Computed values

Compound, Symmetry, Case, Method, Remark, Result
ordered CdS0.75Se0.25, "Cm, #8", -, LAK, doubtful: it includes the strain energy of another functional's geometry, formation energy -0.90 eV per atom
AsFeO4, "Pmn21, #31", -, PBEsol, not the ground state; doubtful: the gap is so narrow that the bands may be inverted, electron effective mass 2.62 electron masses
CrH6Rb3 (110) surface, "Fm-3m, #225", 12.3 Å film, r2SCAN, -, electron affinity 1.20 eV
AlPtZn2, "P63/mmc, #194", "neutral Al antisite on the Zn site, 32-atom cell", vdW-DF-cx, -, density of states within about 0.4 eV of the Fermi level 0.203 states/eV per atom
Al2NP (010) surface, "Cm, #8", 8.7 Å film, TASK, -, ionization energy 5.45 eV
Ga3Ir2Pd (110) surface, "P4/mmm, #123", 8.2 Å film, HSE06, doubtful: it includes the strain energy of another functional's geometry, surface energy 1.58 J/m²
BaGd2O5Pd (101) surface, "P4/mbm, #127", 6.5 Å film, SevenNet-0+D3(BJ) (machine-learned potential), -, surface energy 1.33 J/m²
FePd2Pt2, "Cm, #8", -, MACE-MPA-0 (machine-learned potential), -, volume 15.0 Å³ per atom
Cl6InNiRb (11-20) surface, "P312, #149", 6.3 Å film, SOGGA, doubtful: it includes the strain energy of another functional's geometry, surface energy 0.18 J/m²
C2Mg (110) surface, "P42/mnm, #136", 13.9 Å film, HSE06, -, electron affinity 3.62 eV
Cl2Rb, "I4/mmm, #139", "S-on-Cl substitution (6-fold site), 1 in 20", DD-r2SCANH, doubtful, calculated widest gap near the Fermi level 3.094 eV
Pb7S5Se2, "C2/m, #12", -, vdW-DF-cx, -, calculated widest gap near the Fermi level 0.358 eV; calculated gap between filled and empty levels 0.358 eV
NiCu5Al4, P3m1, "Sn substituting for Al (site 1 of 4), 8.33% Sn", HSE06, -, spin polarisation near the Fermi level -5.48 %; largest spin moment on one atom 1.195 μB
AsCsPRu2, "Cmcm, #63", -, r2SCAN, -, density of states within about 0.4 eV of the Fermi level 0.483 states/eV per atom; shear modulus (Hill average) 29.02 GPa; Young's modulus (Hill average) 73.13 GPa; energy of mixing from CsRu2As2 and CsRu2P2 in the I4/mmm structure -5.707 meV/atom; Poisson's ratio (Hill average) 0.260; longitudinal speed of sound in a polycrystal 3.816 km/s
wurtzite TeZn, -, "Ag-on-Zn substitution, 1 in 18", r2SCAN+rVV10, -, substitution energy 1.46 eV
CuTa2O6, Imm2, "Nb substituting for Ta, 1 in 8", vdW-DF2, doubtful: it includes the strain energy of another functional's geometry, substitution energy 0.53 eV
GeIrMg, "P4/nmm, #129", -, LDA, -, density of states within about 0.2 eV of the Fermi level 0.415 states/eV per atom
AlTa2, -, "(101) film, about 10 Å thick, with Ga for the outermost Al", PBEsol, -, calculated band gap 0.00 eV
Ga8MgNi6, "R-3, #148", -, r2SCAN+rVV10, -, formation energy -0.40 eV per atom
AgCuGa2Se4, "I-4, #82", -, r2SCAN, -, elastic Debye temperature 242.0 K
Li3PrSb2, "P-3m1, #164", -, WC, -, density of states within about 0.2 eV of the Fermi level 2.721 states/eV per atom; spin polarisation near the Fermi level 99.55 %; largest spin moment on one atom 2.087 μB
CFe2LaSi2Y, "Cm, #8", -, PET-OMat-S (machine-learned potential), -, formation energy -0.64 eV per atom
tetradymite-type Bi2Se2Te, -, "Na-on-Bi substitution, 1 in 14", rVV10, -, substitution energy 0.05 eV
As4Ga3In5Sb4, "P1, #1", -, r2SCANh+SOC, -, calculated gap between filled and empty levels 0.118 eV
Ag2HgSe2, "C2/m, #12", "neutral F at an interstitial site, 35-atom cell", r2SCAN, -, largest shift of a host atom 0.278 Å
Au3Zn13, "Amm2, #38", "neutral Zn vacancy (site 1 of 7), 32-atom cell, Zn-rich", r2SCAN+SOC, doubtful: it includes the strain energy of another functional's geometry, formation energy 0.15 eV
Ca2SrTe3 (11-20) surface, "P-3m1, #164", 13.6 Å film, GAM, -, calculated band gap 1.53 eV
CrGeMnV (110) surface, "F-43m, #216", 6.1 Å film, PBEsol, doubtful, magnetic moment 0.68 μB per atom
AuInSb, "F-43m, #216", -, HSE06, -, density of states within about 0.2 eV of the Fermi level 0.487 states/eV per atom; mean Fermi velocity 8.955 10⁵ m/s
CuTi5 (100) surface, "Cmmm, #65", 4.0 Å film, PBEsol, -, density of states within about 0.2 eV of the Fermi level 1.518 states/eV per atom
Ag4Ca5Zn, -, "(101) film, about 7 Å thick ({510} on the underlying cubic axes), with Au for the outermost Ag", PBEsol, -, mean distance to the nearest neighbour 2.899 Å; height between the outermost atoms 5.822 Å; distance from a replaced site to the nearest atom of the rest of the film 2.921 Å
BaInRh2 (10-10) surface, "P63/mmc, #194", 8.0 Å film, r2SCAN+D3(BJ)-ATM, -, density of states within about 0.2 eV of the Fermi level 0.820 states/eV per atom